## Ta8Ge (I4/mmm), same cell size and shape as Ta8Sn
r2SCAN+rVV10 results
density of electronic states g(E) within roughly 0.2 eV on either side of the Fermi level: 0.890 states/eV per atom